Relaxed structures from a DFT study of the reaction GeH3SiH3(g) + H* → SiH3* + GeH4(g) (exchange with a surface group; the two bonds swap partners) at a surface Ge atom on H-covered Ge(110)

They can include metastable forms and reference structures, such as a clean host or a free molecule. Learned potentials proposed many of the starting structures, and made any amorphous part.

A slab (Ge61H30Si), relaxed in r2SCAN+rVV10 with the first 24 atoms held:
92
Lattice="12.0007 0 0 0 11.3144 0 0 0 30" pbc="T T F"
H 0 0.889 6
H 4 0.889 6
H 8.001 0.889 6
H 2 3.354 6
H 6 3.354 6
H 10.001 3.354 6
H 0 6.546 6
H 4 6.546 6
H 8.001 6.546 6
H 2 9.011 6
H 6 9.011 6
H 10.001 9.011 6
Ge 0 0 7.257
Ge 4 0 7.257
Ge 8.001 0 7.257
Ge 2 4.243 7.257
Ge 6 4.243 7.257
Ge 10.001 4.243 7.257
Ge 0 5.657 7.257
Ge 4 5.657 7.257
Ge 8.001 5.657 7.257
Ge 2 9.9 7.257
Ge 6 9.9 7.257
Ge 10.001 9.9 7.257
Ge -0.001 1.415 9.236
Ge 4 1.415 9.237
Ge 8.001 1.415 9.237
Ge 2 2.827 9.237
Ge 6 2.826 9.235
Ge 10 2.828 9.236
Ge 0 7.072 9.237
Ge 4 7.074 9.233
Ge 8 7.073 9.236
Ge 2 8.485 9.236
Ge 6 8.486 9.237
Ge 10.001 8.485 9.237
Ge 0 0.003 11.229
Ge 4 0.002 11.231
Ge 8.001 0.001 11.229
Ge 2 4.24 11.23
Ge 6 4.24 11.227
Ge 9.999 4.241 11.229
Ge -0.001 5.657 11.228
Ge 4 5.655 11.22
Ge 8 5.657 11.227
Ge 1.999 9.901 11.227
Ge 6 9.901 11.229
Ge 10.001 9.9 11.229
Ge 0 1.417 13.223
Ge 4 1.412 13.23
Ge 7.999 1.414 13.224
Ge 2.001 2.83 13.228
Ge 6 2.829 13.222
Ge 9.999 2.829 13.223
Ge 0 7.071 13.221
Ge 4 7.073 13.207
Ge 8 7.071 13.22
Ge 1.999 8.485 13.218
Ge 6 8.485 13.22
Ge 10 8.485 13.222
Ge 1.999 4.263 15.201
Ge 6.004 4.26 15.195
Ge 10.001 4.26 15.195
Ge 4.002 5.642 15.175
Ge 8.002 5.645 15.195
Ge 12 5.647 15.197
Ge 1.996 9.91 15.192
Ge 5.999 9.907 15.198
Ge 10 9.915 15.194
Ge 0 11.298 15.192
Ge 3.998 11.292 15.202
Ge 7.998 11.295 15.195
H 0.002 0.879 16.447
H 7.997 0.877 16.449
H 5.998 3.356 16.443
H 10.002 3.364 16.449
H 8.004 6.546 16.445
H 11.996 6.547 16.447
H 4.006 6.575 16.405
H 1.984 9.006 16.438
H 6.004 9.004 16.447
H 10.003 9.018 16.448
H 3.998 0.873 16.456
H 2.006 3.369 16.455
H 5.969 5.815 18.314
H 4.029 4.383 18.351
H 1.981 7.125 18.395
H 3.952 8.605 18.443
Si 4.714 5.503 19.046
Ge 3.296 7.404 19.119
H 5.065 5.063 20.42
H 2.968 7.796 20.557

A slab (Ge61H30Si), relaxed in r2SCAN+rVV10 with the first 24 atoms held:
92
Lattice="12.0007 0 0 0 11.3144 0 0 0 30" pbc="T T F"
H 0 0.889 6
H 4 0.889 6
H 8.001 0.889 6
H 2 3.354 6
H 6 3.354 6
H 10.001 3.354 6
H 0 6.546 6
H 4 6.546 6
H 8.001 6.546 6
H 2 9.011 6
H 6 9.011 6
H 10.001 9.011 6
Ge 0 0 7.257
Ge 4 0 7.257
Ge 8.001 0 7.257
Ge 2 4.243 7.257
Ge 6 4.243 7.257
Ge 10.001 4.243 7.257
Ge 0 5.657 7.257
Ge 4 5.657 7.257
Ge 8.001 5.657 7.257
Ge 2 9.9 7.257
Ge 6 9.9 7.257
Ge 10.001 9.9 7.257
Ge 0 1.415 9.237
Ge 4 1.415 9.236
Ge 8 1.415 9.237
Ge 2 2.827 9.234
Ge 6 2.827 9.235
Ge 10 2.827 9.236
Ge 0 7.074 9.234
Ge 4 7.072 9.238
Ge 8 7.073 9.236
Ge 2 8.485 9.237
Ge 6 8.485 9.237
Ge 10 8.485 9.236
Ge 0.001 0 11.229
Ge 3.999 0.001 11.229
Ge 2 4.243 11.223
Ge 6 4.243 11.226
Ge 10 4.242 11.228
Ge -0.001 5.658 11.224
Ge 4 5.658 11.231
Ge 8 5.659 11.228
Ge 2.001 9.897 11.231
Ge 5.998 9.897 11.23
Ge 10 9.9 11.227
Ge 7.999 11.313 11.228
Ge 0.001 1.414 13.222
Ge 3.998 1.416 13.222
Ge 8 1.413 13.22
Ge 1.998 2.831 13.216
Ge 6.001 2.827 13.216
Ge 10 2.827 13.22
Ge -0.001 7.073 13.215
Ge 4 7.064 13.233
Ge 8.001 7.074 13.221
Ge 2.001 8.483 13.226
Ge 5.998 8.484 13.225
Ge 10.001 8.488 13.221
Ge 1.992 4.26 15.189
Ge 6.007 4.251 15.19
Ge 10 4.257 15.192
Ge 4.002 5.63 15.209
Ge 8.001 5.642 15.19
Ge 11.994 5.647 15.187
Ge 2.001 9.915 15.199
Ge 5.999 9.917 15.195
Ge 10.002 9.917 15.194
Ge 0.002 11.301 15.196
Ge 3.999 11.302 15.195
Ge 8.001 11.299 15.193
H 0.002 0.885 16.449
H 4.001 0.888 16.446
H 8.001 0.882 16.446
H 1.97 3.336 16.423
H 6.029 3.345 16.434
H 10.004 3.364 16.447
H 7.999 6.535 16.446
H 11.983 6.556 16.43
H 5.999 9.022 16.45
H 10.002 9.02 16.447
H 4.006 6.526 16.463
H 2.001 9.018 16.452
H 1.679 5.701 18.096
H 4.278 3.144 18.162
H 2.218 1.976 18.642
Si 3.167 3.005 19.137
Ge 2.079 5.083 19.431
H 2.998 6.07 20.146
H 0.817 4.919 20.272
H 3.725 2.553 20.436

A slab (Ge61H30Si), relaxed in r2SCAN+rVV10 with the first 24 atoms held:
92
Lattice="12.0007 0 0 0 11.3144 0 0 0 30" pbc="T T F"
H 0 0.889 6
H 4 0.889 6
H 8.001 0.889 6
H 2 3.354 6
H 6 3.354 6
H 10.001 3.354 6
H 0 6.546 6
H 4 6.546 6
H 8.001 6.546 6
H 2 9.011 6
H 6 9.011 6
H 10.001 9.011 6
Ge 0 0 7.257
Ge 4 0 7.257
Ge 8.001 0 7.257
Ge 2 4.243 7.257
Ge 6 4.243 7.257
Ge 10.001 4.243 7.257
Ge 0 5.657 7.257
Ge 4 5.657 7.257
Ge 8.001 5.657 7.257
Ge 2 9.9 7.257
Ge 6 9.9 7.257
Ge 10.001 9.9 7.257
Ge -0.001 1.416 9.236
Ge 4 1.416 9.237
Ge 8.001 1.415 9.237
Ge 1.999 2.827 9.236
Ge 6.001 2.827 9.238
Ge 10 2.827 9.236
Ge -0.001 7.073 9.237
Ge 4 7.074 9.233
Ge 8 7.072 9.236
Ge 1.999 8.486 9.237
Ge 6 8.485 9.237
Ge 9.999 8.485 9.237
Ge 4.001 0.003 11.232
Ge 7.999 0.004 11.231
Ge 12 0.001 11.228
Ge 2 4.239 11.23
Ge 6 4.24 11.231
Ge 10.001 4.239 11.229
Ge -0.001 5.656 11.228
Ge 4 5.654 11.218
Ge 8 5.655 11.226
Ge 1.999 9.902 11.228
Ge 6.001 9.901 11.228
Ge 9.999 9.901 11.229
Ge 0 1.411 13.224
Ge 4.003 1.413 13.23
Ge 7.998 1.417 13.227
Ge 2 2.825 13.226
Ge 5.999 2.836 13.235
Ge 10.001 2.826 13.225
Ge -0.001 7.07 13.221
Ge 3.998 7.072 13.203
Ge 8.001 7.071 13.216
Ge 1.998 8.485 13.218
Ge 6 8.483 13.218
Ge 10 8.485 13.221
Ge 1.999 4.259 15.194
Ge 5.998 4.277 15.207
Ge 10 4.259 15.194
Ge -0.001 5.643 15.195
Ge 3.99 5.652 15.175
Ge 8.006 5.651 15.192
Ge 2 9.906 15.196
Ge 6.002 9.905 15.196
Ge 10 9.912 15.194
Ge 0.001 11.294 15.195
Ge 4.002 11.289 15.199
Ge 8 11.295 15.196
H 0.002 0.876 16.448
H 9.994 3.366 16.449
H 0.001 6.539 16.448
H 3.96 6.581 16.404
H 8.029 6.559 16.436
H 1.997 9.006 16.447
H 6.006 9.005 16.448
H 9.999 9.015 16.447
H 4.003 0.867 16.454
H 7.998 0.874 16.451
H 2.013 3.376 16.456
H 5.992 3.384 16.463
H 6.12 6.28 18.067
H 4.397 7.882 18.626
H 4.054 5.533 19.075
Si 5.061 6.624 19.051
Ge 6.033 6.91 21.187
H 7.066 8.032 21.153
H 6.733 5.635 21.647
H 4.973 7.27 22.223

A slab (Ge60H26Si), relaxed in r2SCAN+rVV10 with the first 24 atoms held:
87
Lattice="12.0007 0 0 0 11.3144 0 0 0 30" pbc="T T F"
H 0 0.889 6
H 4 0.889 6
H 8.001 0.889 6
H 2 3.354 6
H 6 3.354 6
H 10.001 3.354 6
H 0 6.546 6
H 4 6.546 6
H 8.001 6.546 6
H 2 9.011 6
H 6 9.011 6
H 10.001 9.011 6
Ge 0 0 7.257
Ge 4 0 7.257
Ge 8.001 0 7.257
Ge 2 4.243 7.257
Ge 6 4.243 7.257
Ge 10.001 4.243 7.257
Ge 0 5.657 7.257
Ge 4 5.657 7.257
Ge 8.001 5.657 7.257
Ge 2 9.9 7.257
Ge 6 9.9 7.257
Ge 10.001 9.9 7.257
Ge 0 1.416 9.235
Ge 4 1.415 9.237
Ge 7.999 1.416 9.235
Ge 2.001 2.829 9.236
Ge 5.998 2.829 9.237
Ge 10 2.828 9.235
Ge 0.001 7.074 9.234
Ge 4 7.071 9.243
Ge 7.999 7.072 9.236
Ge 2.001 8.484 9.235
Ge 5.999 8.483 9.235
Ge 10 8.482 9.235
Ge 8 -0.001 11.224
Ge 2.002 4.242 11.228
Ge 5.997 4.244 11.229
Ge 10.002 4.249 11.222
Ge 0.003 5.66 11.226
Ge 4 5.663 11.247
Ge 7.999 5.659 11.228
Ge 1.999 9.899 11.226
Ge 5.999 9.896 11.227
Ge 9.998 9.896 11.225
Ge 4.001 11.311 11.228
Ge 11.997 11.311 11.223
Ge 4.002 1.403 13.226
Ge 8.007 1.428 13.205
Ge 11.994 1.414 13.211
Ge 1.998 2.812 13.209
Ge 5.997 2.825 13.217
Ge 10.003 2.838 13.212
Ge 8 7.07 13.224
Ge 11.999 7.07 13.221
Ge 1.994 8.49 13.223
Ge 6.004 8.489 13.226
Ge 9.999 8.486 13.222
Ge 3.996 7.082 13.251
Ge 8.017 0.011 15.177
Ge 2.002 4.243 15.171
Ge 5.985 4.258 15.186
Ge 9.999 4.259 15.191
Ge 0.004 5.635 15.188
Ge 7.992 5.636 15.193
Ge 3.988 5.656 15.238
Ge 1.992 9.921 15.192
Ge 6.03 9.934 15.185
Ge 10.002 9.923 15.189
Ge 4.006 11.288 15.206
Ge 11.999 11.31 15.188
H 8.016 0.905 16.431
H 11.996 0.894 16.439
H 1.997 3.357 16.434
H 5.986 3.367 16.444
H 10.001 3.356 16.439
H 0.007 6.532 16.441
H 7.988 6.534 16.447
H 1.954 9.019 16.441
H 6.097 9.047 16.439
H 9.993 9.034 16.447
H 4.003 0.876 16.454
Si 3.852 6.677 17.395
H 4.275 8.096 17.438
H 2.448 6.582 17.871
H 4.72 5.887 18.309
